- CoNiPdInSb in Pmc2_1, 2 + 2 superlattice: GAM density of states within about 0.4 eV of the Fermi level 0.735 states/eV per atom, spin polarisation near the Fermi level -21.85 %